Calculated properties

[r2SCAN+U] Mg3FeO4 [P21/m]: average vibrational frequency of the magnesium atoms = 345 1/cm, average vibrational frequency of the iron atoms = 208 1/cm, average vibrational frequency of the oxygen atoms = 428 1/cm